Calculated properties

[VASP (PBEsol)] gallium-doped germanium grown at 700 °C with a dopant concentration of 10^18.5 cm⁻³ (remark: an upper limit): log10 of the compensating charge per cm³ = 12